First-principles data

r2SCAN with HSE06 band edges run on Zr(PO4)F [C2/c], chlorine-on-oxygen substitution, site 8f at 0.16 0.01 0.41 finished: transition level ε(+1/-1) measured from the VBM = 4.58 eV, transition level ε(+1/-1) measured down from the CBM = 1.56 eV
r2SCAN with HSE06 band edges run on SrVO2(SeO3)F [Pbca], nitrogen-on-oxygen substitution, site 8c at 0.23 0.04 0.06 (remark: further charges may be stable) finished: transition level ε(+3/+1) measured from the VBM = 0.96 eV, transition level ε(+3/+1) measured down from the CBM = 3.53 eV, transition level ε(+1/0) measured from the VBM = 1.99 eV, transition level ε(+1/0) measured down from the CBM = 2.50 eV, transition level ε(0/-1) measured from the VBM = 2.17 eV, transition level ε(0/-1) measured down from the CBM = 2.32 eV
HSE06 run on Na2Ba2UO2S4 [P-1], F on S's site, site 2i at 0.32 0.66 0.82 finished: transition level ε(+1/0) measured from the VBM = 1.20 eV, transition level ε(+1/0) measured down from the CBM = 1.36 eV
HSE06 run on LaCuTeS [P21/c], zirconium-on-lanthanum substitution (remark: further charges may be stable) finished: transition level ε(+1/0) measured from the VBM = 0.84 eV, transition level ε(+1/0) measured down from the CBM = 0.22 eV